Calculated properties

MgGe2O5 [#15] / DFT-r2SCAN / nearest neighbours (Ge–O): 1.74 Å / nearest neighbours (Mg–O): 2.03 Å
CaSiAs2 [#122] / DFT-r2SCAN / nearest neighbours (Si–As): 2.34 Å / nearest neighbours (Ca–As): 2.97 Å
Ca2TaN3 [#36] / DFT-r2SCAN / nearest neighbours (Ta–N): 1.93 Å / nearest neighbours (Ca–N): 2.39 Å
NdPdP [P63/mmc] / DFT-r2SCAN / nearest neighbours (Pd–P): 2.43 Å / nearest neighbours (Nd–Pd): 3.13 Å
CaAuAs [#194] / DFT-r2SCAN / nearest neighbours (Au–As): 2.55 Å / nearest neighbours (Ca–Au): 3.23 Å
LaAl(BO3)2 [#148] / DFT-r2SCAN / nearest neighbours (B–O): 1.37 Å / nearest neighbours (Al–O): 1.91 Å / nearest neighbours (La–O): 2.48 Å
lanthanum triiodide (LaI3) [#63] / r2SCAN+rVV10 / nearest neighbours (La–I): 3.19 Å
RaAl4S7 [#31] / DFT-r2SCAN / nearest neighbours (Al–S): 2.21 Å / nearest neighbours (Ra–S): 3.49 Å
RuPO4 [#63] / DFT-r2SCAN / nearest neighbours (P–O): 1.51 Å / nearest neighbours (Ru–O): 2.00 Å
Y2Se2S [#63] / DFT-r2SCAN / nearest neighbours (Y–S): 2.69 Å / nearest neighbours (Y–Se): 2.84 Å
Na6LiCd [#12] / DFT-r2SCAN / nearest neighbours (Na–Cd): 3.30 Å / nearest neighbours (Na–Li): 3.30 Å / nearest neighbours (Na–Na): 3.58 Å
terbium cobaltite (TbCoO3) [#62] / r2SCAN+U / nearest neighbours (Co–O): 1.91 Å / nearest neighbours (Tb–O): 2.24 Å
BaB2S3O13 [#62] / DFT-r2SCAN / nearest neighbours (B–O): 1.41 Å / nearest neighbours (S–O): 1.43 Å / nearest neighbours (Ba–O): 2.70 Å
1T-Nb2CS2 [#164] / r2SCAN+rVV10 / nearest neighbours (Nb–C): 2.24 Å / nearest neighbours (Nb–S): 2.49 Å
Y4Zr3O12 [#2] / DFT-r2SCAN / nearest neighbours (Zr–O): 2.06 Å / nearest neighbours (Y–O): 2.21 Å
pyrochlore Cd2Ru2O7 / DFT-r2SCAN / nearest neighbours (Ru–O): 1.93 Å / nearest neighbours (Cd–O): 2.19 Å